Simulation summary

1. Bi4Y5S (#87), neutral yttrium vacancy defect (next to 4 Bi and 2 S), 30-atom supercell, elemental reference states: r2SCAN+SOC (remark: doubtful: it includes the strain energy of another functional's geometry) defect formation enthalpy ΔH_f 2.1 eV